Calculated properties

## amorphous InGaZnO4 of low density (4.75 g/cm³), O atom (bonded to 1 In, 1 Ga and 1 Zn; 3.92 Å from the defect) at interstitial H (charge +1; as a hydroxyl; nearest metals Ga at 2.5 Å, Ga at 2.7 Å, In at 2.8 Å, Ga at 3.3 Å and Ga at 3.9 Å)
r2SCAN meta-GGA results
remark: not checked against measurements; a learned potential made the glass; includes a lasting rearrangement of the glass; without the cell's charged background, about 0.2 eV higher per unit of positive charge; with the core hole its sign may differ
initial-state O 1s binding-energy shift (relative to its element's mean in the defect-free film): -0.34 eV
initial-state O 1s binding-energy shift (relative to the same atom without the defect): -0.23 eV